Calculated properties

formula; space group; case; experimental value; method; remark; calculated energy band gap [eV]
monoclinic CuCoS2; #11; -; -; HSE; doubtful; 1.3
monoclinic CaPb4Se3S2; #8; -; -; HISS; -; 1.6
rhombohedral LiRhSe2; #166; -; -; HSE; -; 1.6
rhombohedral FrPbF3; #161; -; -; r2SCAN+SOC; -; 3.0
CrRh; Pmma; at 4 GPa; -; HSE; -; 0.0
orthorhombic potassium nitrite (KNO2); #44; -; -; AM05; -; 2.4
B4 magnesium selenide; -; -4.5% biaxial strain in the (10-10) plane, other dimensions held; unstrained MgSe (zincblende, F-43m): band gap = 4.0 eV; MN12-SX; -; 4.1
tetragonal Al2SnTe; #122; -; -; GW (G₀W₀@HSE06); -; 1.9
hexagonal Ta3GaC2; #194; -; -; HSE; -; 0.0
tetragonal MgY2ScC; #123; -; -; r²SCAN; -; 0.0
K2PdH6; Fm-3m; -; -; HSE; -; 4.4
tetragonal W2V3MoCr2; #107; -; -; HSE; -; 0.0